First-principles data

OH-terminated α-cristobalite SiO2(101) with 4.9 single Si-OH groups per nm², band of the O-H stretch of hydrogen-bonded OH bonded to Hf and Si (one mode per cell) at the reacting site before the step O-HfBr3* + NH3 → O-HfBr2(NH2)* + HBr (earlier: HfBr4 binds at O-H and loses Br as HBr), A_cell = 1.6 nm²
functional: r²SCAN+rVV10
remark: such values missed their lab check in r2SCAN+rVV10; rough for a hydrogen-bonded group
fundamental frequency in the Morse oscillator model: 3296 cm^-1